Calculated properties

crystal  symmetry  theory  highest mode slope [cm-1/GPa]  highest mode Gruneisen parameter  least Gruneisen parameter of modes from 50 cm-1  bulk modulus [GPa]
AuCu3-type YPd3  -  r²SCAN  3.3  2.47  2.2  137
ordered GeSe0.5S0.5  #26  r²SCAN+rVV10  0.4  0.03  -0.3  26